Computed values

Q: What does r2SCAN with HSE06 band edges give for Rb_i in Rb2PtC4N4 (Imma) (in equilibrium with the competing phases the host would decompose into) (remark: further charges may be stable)?
A: The E_f(q = +1, E_F = E_VBM) is -3.12 eV.